First-principles data

[Co(C2H3N3)2(H2O)4]3+ in water, octahedral, singlet, ligand bound by 2 ring N, protonated at ring N ×2; ligand, in any protonation state: 1,2,4-triazole by B3LYP-D4/C-PCM with no outer waters -> highest harmonic wavenumber 3771 cm-1
[Pd(C2H3N3)2(H2O)2]²⁺(aq), square planar, singlet, ligand bound by 2 ring N, protonated at ring N ×2; ligand, in any protonation state: 1,2,4-triazole by B3LYP-D4/C-PCM with no outer waters -> highest harmonic wavenumber 3782 cm-1
aqueous [Pb(C2H7NO)2(H2O)]²⁺, roughly square pyramidal, singlet, ligand bound by 2 alcohol OH and 2 amine N, protonated at coordinated alcohol O ×2; ligand, in any protonation state: ethanolamine by B3LYP-D4/C-PCM with no outer waters -> highest harmonic wavenumber 3841 cm-1
[Sr(C2H5O7P2)(H2O)7]− in water, dodecahedral, singlet, ligand bound by 1 phosphoryl O, protonated at alcohol O and phosphoryl O; ligand, in any protonation state: 1-hydroxyethane-1,1-diphosphonate by B3LYP-D4/C-PCM with no outer waters -> highest harmonic wavenumber 3851 cm-1